Simulation summary

Formula & Case & Functional & Remark & Result \\
\hline
SiOCH, modeled as methylated amorphous SiO2 with 2.8 Si-CH3 and 1.4 OH per nm² & reaction O-H* + MoCl5 → O-MoCl4* + HCl at a full inhibitor layer of butylphosphonic acid (bound by BuPO3H2 + OH* → PC4H10O3* + H2O; 0.7 per nm²), 1.45 nm² surface unit cell & rev-vdW-DF2//r²SCAN+rVV10 & not checked against measurements; one patch of a glass that a learned potential made; the slab may have a lower form & ΔETS (vs. separated reactants) 1.59 eV; activation barrier relative to the adsorbed state 2.89 eV; ETS(inhibited) − ETS(uninhibited), each at its best site 1.65 eV; adsorbed-product state energy with respect to the isolated reactants 0.59 eV; reaction energy between isolated reactants and isolated products 0.92 eV \\
a-InGaZnO4 & O atom (bonded to 2 Ga and 1 Zn; 3.69 Å from the defect) at an O vacancy holding one H (charge +1; as H on metal; the missing O was bonded to 3 In and 1 Zn; nearest metals In at 2.1 Å, In at 2.3 Å, In at 2.4 Å, Zn at 2.4 Å and Zn at 3.0 Å) & DFT (r2SCAN) & such values missed their lab check; a learned potential made the glass & ¹⁷O C_Q 3.85 MHz; electric field gradient asymmetry parameter 0.82 \\